First-principles data

| Crystal | Symmetry | Method | Permittivity at 633 nm (ε1) | Permittivity at 633 nm (ε2) |
|---|---|---|---|---|
| Nb5Mo4Au | P4/mmm | r²SCAN | -8.5 | 28 |
| ScAl2Ge | I4/mmm, no. 139 | r²SCAN | 3.2 | 34 |
| Sc2PdZn5 | Cmcm | r²SCAN | -8.5 | 15 |
| ScZr2Cu4Si4 | Immm, no. 71 | r²SCAN | 9.0 | 22 |